Computed values

α-Al2O3 (R-3c), Zn-Hf pair (Zn_Al–Hf_Al), minimum-energy configuration at every charge state by DD-r2SCAN (remark: the supercell may bias an open shell's anisotropy; not checked against measurements) -> lowest principal value of the defect elastic dipole, q = -1, Fermi energy at the valence-band maximum (expansion positive) 21.1 eV, intermediate principal double-force moment of the defect (elastic dipole, positive = expansive), charge -1, Fermi level at the top of the valence band 32.1 eV, P_max(q = -1, EF = E_VBM), largest eigenvalue of the elastic dipole tensor (positive = expansion) 37.1 eV
4H-SiC (P63mc), B on Si's site next to Be on Si's site, in its lowest form at each charge by DD-r2SCAN (remark: not checked against measurements) -> P_min (q = 0), lowest principal value of the elastic dipole tensor Pij (P > 0 for expansion) -14.9 eV, second-largest principal component of the elastic dipole tensor for charge state 0 (positive if the defect expands the lattice) -7.4 eV, largest eigenvalue of the defect force-dipole tensor at charge 0 (positive when the defect expands the lattice) -2.1 eV
beta-Ga2O3 (C2/m), S-Fe pair (S_O–Fe_Ga), minimum-energy configuration at every charge state by DFT (r2SCAN) (remark: the supercell may bias an open shell's anisotropy; not checked against measurements) -> lowest principal value of the defect elastic dipole, q = +2, Fermi energy at the valence-band maximum (expansion positive) 4.5 eV, intermediate principal double-force moment of the defect (elastic dipole, positive = expansive), charge +2, Fermi level at the top of the valence band 17.6 eV, P_max(q = +2, EF = E_VBM), largest eigenvalue of the elastic dipole tensor (positive = expansion) 20.7 eV
HfZrO4 (Pc), Al on Zr's site next to W on Hf's site, an ordered alloy, in its lowest form at each charge by DFT (r2SCAN) (remark: not checked against measurements) -> lowest principal value of the defect elastic dipole, q = +1, Fermi energy at the valence-band maximum (expansion positive) -19.8 eV, intermediate principal double-force moment of the defect (elastic dipole, positive = expansive), charge +1, Fermi level at the top of the valence band -12.4 eV, P_max(q = +1, EF = E_VBM), largest eigenvalue of the elastic dipole tensor (positive = expansion) 0.7 eV
wurtzite GaN (P63mc), Sc-F pair (Sc_Ga–F_N), minimum-energy configuration at every charge state by DFT (r2SCAN) (remark: not checked against measurements) -> lowest principal value of the defect elastic dipole, q = +2, Fermi energy at the valence-band maximum (expansion positive) 7.3 eV, intermediate principal double-force moment of the defect (elastic dipole, positive = expansive), charge +2, Fermi level at the top of the valence band 16.7 eV, P_max(q = +2, EF = E_VBM), largest eigenvalue of the elastic dipole tensor (positive = expansion) 17.4 eV
baddeleyite-type HfO2, Nb-In pair (Nb_Hf–In_Hf), minimum-energy configuration at every charge state by DD-r2SCAN (remark: not checked against measurements) -> P_min (q = 0), lowest principal value of the elastic dipole tensor Pij (P > 0 for expansion) -3.3 eV, second-largest principal component of the elastic dipole tensor for charge state 0 (positive if the defect expands the lattice) -1.3 eV, largest eigenvalue of the defect force-dipole tensor at charge 0 (positive when the defect expands the lattice) 0.9 eV
monoclinic ZrO2 (P21/c), F-Cl pair (F_i–Cl_O), minimum-energy configuration at every charge state by DFT (r2SCAN) (remark: not checked against measurements) -> P_min (q = 0), lowest principal value of the elastic dipole tensor Pij (P > 0 for expansion) 4.2 eV, second-largest principal component of the elastic dipole tensor for charge state 0 (positive if the defect expands the lattice) 12.5 eV, largest eigenvalue of the defect force-dipole tensor at charge 0 (positive when the defect expands the lattice) 18.3 eV
cubic GaP, vacancy-Mg pair (V_P–Mg_Ga), minimum-energy configuration at every charge state by hybrid DFT (HSE06) (remark: not checked against measurements) -> lowest principal value of the defect elastic dipole, q = -1, Fermi energy at the valence-band maximum (expansion positive) -10.7 eV, intermediate principal double-force moment of the defect (elastic dipole, positive = expansive), charge -1, Fermi level at the top of the valence band -8.8 eV, P_max(q = -1, EF = E_VBM), largest eigenvalue of the elastic dipole tensor (positive = expansion) -0.2 eV
α-quartz SiO2, C-C pair (C_O–C_O), minimum-energy configuration at every charge state by DFT (r2SCAN) (remark: depends on the cell's size; not checked against measurements) -> P_min (q = 0), lowest principal value of the elastic dipole tensor Pij (P > 0 for expansion) -9.6 eV, second-largest principal component of the elastic dipole tensor for charge state 0 (positive if the defect expands the lattice) 0.7 eV, largest eigenvalue of the defect force-dipole tensor at charge 0 (positive when the defect expands the lattice) 2.4 eV
cubic Y2O3, vacancy-Be pair (V_Y–Be_Y), in the most stable geometry along its diffusion pathway by DFT (r2SCAN) (remark: the pair may not be bound; a rival form or path lies close; not checked against measurements) -> lowest principal value of the defect elastic dipole, q = -4, Fermi energy at the valence-band maximum (expansion positive) -1.4 eV, intermediate principal double-force moment of the defect (elastic dipole, positive = expansive), charge -4, Fermi level at the top of the valence band 4.4 eV, P_max(q = -4, EF = E_VBM), largest eigenvalue of the elastic dipole tensor (positive = expansion) 22.6 eV
β-Si3N4, Mg-Al pair (Mg_Si–Al_Si), minimum-energy configuration at every charge state by DD-r2SCAN (remark: the supercell may bias an open shell's anisotropy; not checked against measurements) -> P_min (q = 0), lowest principal value of the elastic dipole tensor Pij (P > 0 for expansion) 9.1 eV, second-largest principal component of the elastic dipole tensor for charge state 0 (positive if the defect expands the lattice) 14.0 eV, largest eigenvalue of the defect force-dipole tensor at charge 0 (positive when the defect expands the lattice) 31.0 eV
zinc-blende ZnSe, H-vacancy pair (H_i–V_Se), minimum-energy configuration at every charge state by DD-r2SCAN (remark: not checked against measurements) -> lowest principal value of the defect elastic dipole, q = +1, Fermi energy at the valence-band maximum (expansion positive) -4.3 eV, intermediate principal double-force moment of the defect (elastic dipole, positive = expansive), charge +1, Fermi level at the top of the valence band 2.4 eV, P_max(q = +1, EF = E_VBM), largest eigenvalue of the elastic dipole tensor (positive = expansion) 3.1 eV
α-quartz GeO2 (P3121), interstitial Zn (Zn_i), in the most stable geometry along its diffusion pathway by DFT (r2SCAN) (remark: a rival form or path lies close; not checked against measurements) -> lowest principal value of the defect elastic dipole, q = +2, Fermi energy at the valence-band maximum (expansion positive) 0.4 eV, intermediate principal double-force moment of the defect (elastic dipole, positive = expansive), charge +2, Fermi level at the top of the valence band 2.8 eV, P_max(q = +2, EF = E_VBM), largest eigenvalue of the elastic dipole tensor (positive = expansion) 3.1 eV
cubic Sc2O3 (Ia-3), F on O's site next to Mg on Sc's site, in its lowest form at each charge by hybrid DFT (HSE06) (remark: the pair may not be bound; not checked against measurements) -> lowest principal value of the defect elastic dipole, q = -2, Fermi energy at the valence-band maximum (expansion positive) 3.2 eV, intermediate principal double-force moment of the defect (elastic dipole, positive = expansive), charge -2, Fermi level at the top of the valence band 6.5 eV, P_max(q = -2, EF = E_VBM), largest eigenvalue of the elastic dipole tensor (positive = expansion) 7.0 eV
ZB GaAs, Si-Si pair (Si_Ga–Si_As), minimum-energy configuration at every charge state by DFT (r2SCAN) -> P_min (q = 0), lowest principal value of the elastic dipole tensor Pij (P > 0 for expansion) -2.4 eV, second-largest principal component of the elastic dipole tensor for charge state 0 (positive if the defect expands the lattice) -2.1 eV, largest eigenvalue of the defect force-dipole tensor at charge 0 (positive when the defect expands the lattice) -2.1 eV
rock-salt MgO, N-Al pair (N_O–Al_Mg), minimum-energy configuration at every charge state by hybrid DFT (HSE06) (remark: not checked against measurements) -> P_min (q = 0), lowest principal value of the elastic dipole tensor Pij (P > 0 for expansion) -1.5 eV, second-largest principal component of the elastic dipole tensor for charge state 0 (positive if the defect expands the lattice) -0.9 eV, largest eigenvalue of the defect force-dipole tensor at charge 0 (positive when the defect expands the lattice) -0.9 eV